DFT results

HSE06 ΔSCF on r2SCAN+rVV10 geometries gives a surface Hf atom (bonded to 6 O, and to Cl of the adsorbate; 1.2 Å below the adsorbate-free surface's top heavy atom) beside the adsorbed product of the step O-H* + Si2Cl6 → O-Si(SiCl3)Cl2* + HCl (SiCl3 = trichlorosilyl) on hydroxylated (001) surface of monoclinic HfO2 with 7.6 bridging OH groups per nm² (at a coverage of 0.95/nm²) (remark: its lab check passed, but had no case like this; its calibration, in a metal, may not carry over; the product may have lower forms; less sure for a transition metal in a compound) a core-level Hf 4f7/2 binding energy (from the vacuum level of the adsorbate-free surface, calibrated to one measured line) of 21.81 eV.